## Ba2RaSb2 (P-3m1), species: Sb, start: crystal
r2SCAN results
remark: the crystal is unstable
decomposition energy for release of solid Sb: 2.35 eV per Sb atom

## CdBa2Sb2 (Cmc21)
r2SCAN+rVV10 results
decomposition energy for release of solid Sb: 1.33 eV per Sb atom